Calculated properties

With r2SCAN, we obtain for Mg3PtAu2 (space group P4/mmm) a shear modulus G of 31.1 GPa, a Young's modulus of 84.7 GPa, a Poisson's ratio ν of 0.36, a calculated density of 10.9 g cm⁻³, an inverse volume compressibility of 103 GPa and a universal anisotropy index A^U of 5.7.